Computed values

WPd6Ga (P4/mmm, No. 123), under biaxial strain of -1% in the (100) plane / MACE-MPA-0 (machine-learned potential) / strain energy per atom: 2.428 meV/atom / mean biaxial stress (tension positive): -2.621 GPa
Sc2SSeTe (Pm) / PET-OMat-S+D3(BJ) (machine-learned potential) / lowest optical-branch frequency at the BZ center (negative for an imaginary mode): 63.12 cm-1